Computed values

With DFT-PBEsol, we obtain for the (001) surface plane of Sn₆Ir₄Zr (space group I4̄2m) (14.4 Å thin film) a specific surface energy of 1.12 J m⁻².
Calculations on the (111) surface of vacancy-ordered double perovskite Cs2HfBr6 (space group Fm-3m) (12.4 Å film) with r²SCAN+rVV10+SOC yield a specific surface energy of 0.15 J m⁻².
With SevenNet-0 (machine-learned potential), we obtain for the (101) surface of La5YAg4 (space group P4/mmm) (11.0 Å film) a specific surface energy of 0.62 J m⁻².
With r²SCAN+SOC, we obtain for the (100) surface plane of Au₄LaBa (space group I4̄m2) (4.2 Å thin film) (remark: doubtful: it includes the strain energy of another functional's geometry) a specific surface energy of 0.80 J m⁻².
Calculations on the (100) surface plane of SnCs₂Cl₃Br (space group I4mm) (8.2 Å thin film) with DFT-PBEsol yield a specific surface energy of 0.13 J m⁻².
With PET-OMat-S (machine-learned potential), we obtain for the (100) surface plane of GaBaLiP₂ (space group C2/m) (10.8 Å thin film) a specific surface energy of 0.76 J m⁻².
With DFT-r2SCAN, we obtain for the (100) surface plane of InSc₂Y₃N₆ (space group C2/m) (10.0 Å thin film) a specific surface energy of 2.47 J m⁻².
Calculations on the (110) surface plane of CoTi₂ (space group I4/mmm) (10.4 Å thin film) with BEEF-vdW (remark: doubtful: it includes the strain energy of another functional's geometry) yield a specific surface energy of 2.07 J m⁻².
With DFT-HSE06, we obtain for the (100) surface plane of La₂NBi (space group P4/nmm) (7.2 Å thin film) (remark: doubtful: it includes the strain energy of another functional's geometry) a specific surface energy of 0.92 J m⁻².
Calculations on the (110) surface of PdNiSb (space group F-43m) (6.2 Å film) with HISS (remark: doubtful: it includes the strain energy of another functional's geometry) yield a specific surface energy of 1.09 J m⁻².
With TM, we obtain for the (001) surface plane of InRbPo (space group Cmcm) (5.5 Å thin film) (remark: doubtful: it includes the strain energy of another functional's geometry) a specific surface energy of 0.31 J m⁻².
Calculations on the (100) surface plane of CoTaZrSi₂ (space group I4̄m2) (5.7 Å thin film) with DFT-PBEsol yield a specific surface energy of 2.08 J m⁻².
Calculations on the (110) surface plane of AgBaAsTe₃ (space group P2₁/m) (11.6 Å thin film) with rev-vdW-DF2 (remark: doubtful: it includes the strain energy of another functional's geometry) yield a specific surface energy of 0.45 J m⁻².
Calculations on the (010) surface plane of Pt₂B (space group Pnnm) (11.2 Å thin film) with DFT-r2SCAN yield a specific surface energy of 2.10 J m⁻².
Calculations on the (010) surface plane of tin sesquiselenide (Sn₂Se₃) (space group Pnma) (4.0 Å thin film) with SevenNet-l3i5 (machine-learned potential) yield a specific surface energy of 0.08 J m⁻².
Calculations on the (101̄0) surface plane of Al₂Cu₃Ti (space group P6₃/mmc) (3.5 Å thin film) with DFT (LDA) (remark: doubtful: it includes the strain energy of another functional's geometry) yield a specific surface energy of 2.08 J m⁻².